DFT results

Formula & Space group & System & Theory & Remark & Result & measured \\
\hline
LaCrS3 & Pnma, No. 62 & (010) surface, thickness t = 5.7 Å & PBEsol+DMFT & - & largest lasting moment of a d shell in the paramagnet 3.122 μB; largest instantaneous moment of a d shell 3.347 μB & - \\
Ba2Cu2SSe2 & C2/m & neutral S-on-Se antisite, 28-atom cell, from the pure elements & PET-MAD-S 1.6 (machine-learned potential) & - & formation energy 0.0 eV & - \\
ordered Mg0.5Zn0.5O & P6_3mc, No. 186 & neutral Zn vacancy, 32-atom cell, μ_i = μ_i(pure element) & r2SCAN & - & formation energy 6.3 eV & - \\
Mg14CuBi & P-6m2, No. 187 & Al replacing Mg (next to 12 Mg), with 7.14% aluminum & MN15-L & - & density of states within about 0.4 eV of the Fermi level 0.361 states/eV per atom & - \\
AuCu2Zn & I-4m2, No. 119 & (100) surface, thickness t = 3.8 Å & HSEsol & - & calculated band gap 0.0 eV & - \\
Al2C & P6_3/mmc, No. 194 & (11-20) surface, thickness t = 9.3 Å & HSE06 & - & ionization potential 4.3 eV & - \\
Ti2InN & R3m, No. 160 & (11-20) surface, thickness t = 7.6 Å & HSE06 & - & calculated band gap 0.0 eV & bulk Ti2InN (Cr2AlC type, P63/mmc): band gap = 0 eV (a metal, no gap) \\
Sc6Ru5Sn & Immm & (001) surface, 13.5 Å film & PBEsol & - & surface energy 2.2 J/m² & - \\
Ru2B3 & P6_3/mmc, No. 194 & - & BEEF-vdW & - & density of states within about 0.4 eV of the Fermi level 0.223 states/eV per atom & - \\
MgLaPd2 & R-3m, No. 166 & neutral La vacancy, calculated in a cell of 64 atoms & r2SCAN & - & density of states within about 0.4 eV of the Fermi level 0.430 states/eV per atom & - \\
CaGa4 & I4/mmm, No. 139 & - & r²SCAN+SOC & - & density of states within about 0.4 eV of the Fermi level 0.221 states/eV per atom & - \\
Mo2Ru3Ni & P-6m2, No. 187 & W replacing Mo, with 12.5% tungsten & r2SCAN & doubtful & net spin moment of the cell 3.254 μB & - \\